1H-CaAlSi (P-6m2), (11-22) surface / DFT (r2SCAN) / E_vac − EF 3.9 eV
molybdenum nickel phosphide (MoNiP2) (P63/mmc, hexagonal), (10-14) slab, no spin / DFT (r2SCAN) / E_vac − EF 5.0 eV
fluorite-type AuGa2(111) surface / DFT (r2SCAN) / E_vac − EF 4.4 eV
In4Sb3Se (I-42m), (103) surface / r²SCAN+rVV10 / E_vac − EF 4.2 eV
VZn6 intermetallic (Fm-3m, cubic), (331) slab / r²SCAN+rVV10 / E_vac − EF 3.9 eV
BaPd3Cu2 intermetallic (P6/mmm, hexagonal), (21-31) slab / r²SCAN+rVV10 / E_vac − EF 3.8 eV
uranium zirconium carbide (UZrC2) (R-3m, rhombohedral), (10-14) slab / DFT (LDA) / E_vac − EF 2.9 eV
Nd3Dy (P63/mmc), (20-21) surface / r²SCAN+rVV10 / E_vac − EF 3.1 eV